Formula  Space group  Method  Result  expt.
triclinic LiCrMo2O8  P-1, No. 2  r2SCAN+U  mass density 4.03 g/cm³; decomposition energy (negative if stable) 0 meV per atom  -
La5Ga2Sb2  Cmce  r2SCAN meta-GGA  mass density 6.24 g/cm³; decomposition energy (negative if stable) 8 meV per atom; E_coh 4.38 eV/atom; DOS(EF) 0.84 per eV per atom  -
orthorhombic Pd3CuGa  Cmmm, No. 65  r2SCAN meta-GGA  mass density 10.71 g/cm³; decomposition energy (negative if stable) 52 meV per atom; E_coh 4.21 eV/atom; DOS(EF) 0.30 per eV per atom  -
orthorhombic AgPb4  Ccce, No. 68  r2SCAN meta-GGA  mass density 10.68 g/cm³; decomposition energy (negative if stable) 52 meV per atom; E_coh 2.78 eV/atom; DOS(EF) 0.49 per eV per atom  -
orthorhombic BiInSe3  Ama2, No. 40  rev-vdW-DF2  mass density 5.98 g/cm³; decomposition energy (negative if stable) 29 meV per atom  -
monoclinic V9Fe3Ga4  Pm, No. 6  r2SCAN meta-GGA  mass density 7.24 g/cm³; decomposition energy (negative if stable) 44 meV per atom; E_coh 4.41 eV/atom; DOS(EF) 0.63 per eV per atom  -
monoclinic LiZr2Te4  P2/m, No. 10  r2SCAN+rVV10  mass density 6.00 g/cm³; decomposition energy (negative if stable) -9 meV per atom; E_coh 4.48 eV/atom; DOS(EF) 0.38 per eV per atom  -
orthorhombic Mn2Rh3Al  Cmmm, No. 65  r2SCAN meta-GGA  mass density 8.98 g/cm³; decomposition energy (negative if stable) -2 meV per atom; E_coh 5.09 eV/atom; DOS(EF) 0.39 per eV per atom  -
MgF2  Pa-3  r2SCAN meta-GGA  mass density 3.44 g/cm³; decomposition energy (negative if stable) 57 meV per atom; E_coh 4.93 eV/atom  MgF2 (P42/mnm): cohesive energy = 4.91 eV per atom (heats of formation); MgF2 (sellaite, P42/mnm): density = 3.15 g/cm³ (given as specific gravity)
orthorhombic Tl2PbSb  Pbcm, No. 57  r2SCAN+rVV10  mass density 9.90 g/cm³; decomposition energy (negative if stable) 49 meV per atom; E_coh 2.64 eV/atom; DOS(EF) 0.35 per eV per atom  -
PtAlSi  F-43m  r2SCAN meta-GGA  mass density 8.53 g/cm³; decomposition energy (negative if stable) -31 meV per atom; E_coh 5.44 eV/atom; DOS(EF) 0.30 per eV per atom  -
rhombohedral HgZnSe2  R3m, No. 160  r2SCAN meta-GGA  mass density 6.78 g/cm³; decomposition energy (negative if stable) 35 meV per atom; E_coh 2.27 eV/atom  -